{"compound": "interstitial hydrogen close to the interface of nitridated SiO2 on the polar faces of 4H-SiC", "system": "0.2 Å into the amorphous SiO2 from interface 2, the C face, (000-1), of 4H-SiC against nitrided SiO2, bonded to 1 N at charge +1, bonded to 1 C at charge -1", "method": "HSE06 hybrid DFT", "remark": "one site in one model", "net spin moment (charge state +1) [μB]": 0.00, "length of the H atom's shortest bond, to N (charge state +1) [Å]": 1.029, "intrinsic atomic orbital (IAO) charge of the H atom (charge state +1) [e]": 0.34}